First-principles data

| crystal | system | theory | remark | deformation energy of the surface [eV] | deformation energy of the adsorbate [eV] | interaction energy of the deformed adsorbate and surface [eV] | nonlocal dispersion term of the adsorption energy [eV] |
|---|---|---|---|---|---|---|---|
| Ga(NMe2)3 adsorbed on bare amorphous InGaZnO4 | coverage 0.86 per nm², intact | r²SCAN+rVV10 | the gap nearly closes, so it's sensitive to the cell and method; one small patch, and a learned potential made the glass; a bond of the surface opens | 3.61 | 2.37 | -10.17 | -0.70 |